First-principles data

We ran DD-RSH-CAM on an antimony substitutional on gallium in luzonite Ga3AlAs4 (space group #215) (atomically ordered alloy) and found that its nearest-neighbor Sb-As distance (charge state +2) is 2.59 angstrom, its magnitude of the Sb displacement from its lattice site for defect charge +2 is 0.00 angstrom, its nearest-neighbor Sb-As distance (charge state +1) is 2.66 angstrom, its magnitude of the Sb displacement from its lattice site for defect charge +1 is 0.01 angstrom, its nearest-neighbor Sb-As distance (charge state 0) is 2.72 angstrom and its magnitude of the Sb displacement from its lattice site for defect charge 0 is 0.02 angstrom.